Task: estimate the r2SCAN result for SnSe (space group I41/amd).
Answer: formation energy -0.43 eV/atom
Experimentally, SnSe (Pnma) has a formation enthalpy of -92 kJ/mol (298 K).

Q: What does PBE give for SnAu₂BaSe₄ (space group I222)?
A: The formation energy is -0.72 eV/atom.

Q: What does r2SCAN give for LiAsO3 (space group C2/c)?
A: The formation energy is -1.69 eV/atom.

Q: What does r2SCAN give for GdBO₃ (space group Pm-3m)?
A: The formation energy is -2.42 eV/atom.